Simulation summary

When the 151Eu Mössbauer spectrum of EuSb2O4Cl (P4/mmm) is calculated with r2SCAN, the Eu Mössbauer isomer shift with respect to EuF3 is 1.7 mm/s.

We ran r2SCAN on the 151Eu Mössbauer spectrum of W2EuKO8 (C2/c, #15) and found that its Eu Mössbauer isomer shift with respect to EuF3 is 1.9 mm/s.

We ran r2SCAN on the 151Eu Mössbauer spectrum of EuRaF5 (C2/c, #15) and found that its Eu Mössbauer isomer shift with respect to EuF3 is 1.9 mm/s.

When the 151Eu Mössbauer spectrum of EuLi2SiO4 (I-42m, #121) is calculated with r2SCAN, the Eu Mössbauer isomer shift with respect to EuF3 is -12.9 mm/s, the eQV_zz(Eu) is -0.54 mm/s, the zz component of the Eu electric-field-gradient tensor in its principal axis system is -0.43 ×10²¹ V/m² and the asymmetry parameter of the electric field gradient at Eu is 0.00.

We ran r2SCAN on the 151Eu Mössbauer spectrum of RhMgEu (P-62m, #189) and found that its Eu Mössbauer isomer shift with respect to EuF3 is -3.4 mm/s, its eQV_zz(Eu) is -4.27 mm/s, its zz component of the Eu electric-field-gradient tensor in its principal axis system is -3.40 ×10²¹ V/m² and its asymmetry parameter of the electric field gradient at Eu is 0.79.

When the 151Eu Mössbauer spectrum of CoEuGe3 (I4mm, #107) is calculated with r2SCAN, the Eu Mössbauer isomer shift with respect to EuF3 is -8.7 mm/s, the eQV_zz(Eu) is 2.52 mm/s, the zz component of the Eu electric-field-gradient tensor in its principal axis system is 2.01 ×10²¹ V/m² and the asymmetry parameter of the electric field gradient at Eu is 0.09.

We ran r2SCAN on the 151Eu Mössbauer spectrum of Pt2EuSi2 (P4/nmm, #129) and found that its Eu Mössbauer isomer shift with respect to EuF3 is -7.9 mm/s, its eQV_zz(Eu) is 6.84 mm/s, its zz component of the Eu electric-field-gradient tensor in its principal axis system is 5.44 ×10²¹ V/m² and its asymmetry parameter of the electric field gradient at Eu is 0.05.

When the 151Eu Mössbauer spectrum of EuGeSbO6 (P312) is calculated with r2SCAN, the Eu Mössbauer isomer shift with respect to EuF3 is 1.4 mm/s.